Calculated properties

Within HSE06, AuAl5S8 [F-43m, no. 216] is found to have a calculated minimum vertical gap between the valence and conduction bands of 2.14 eV, a calculated E_gap with SO coupling of 2.02 eV and a calculated minimum direct band gap with spin-orbit coupling of 2.11 eV.
CsRbV2O6 [C2/c, no. 15] was studied in HSE06, where its calculated minimum vertical gap between the valence and conduction bands equals 4.59 eV and its calculated E_gap with SO coupling equals 4.51 eV.
Within HSE06, V3OF11 [P2_1, no. 4] is found to have a calculated minimum vertical gap between the valence and conduction bands of 3.57 eV.
Within HSE06, Cs2Ce2PuSe6 [C2/m, no. 12] is found to have a calculated minimum vertical gap between the valence and conduction bands of 1.19 eV.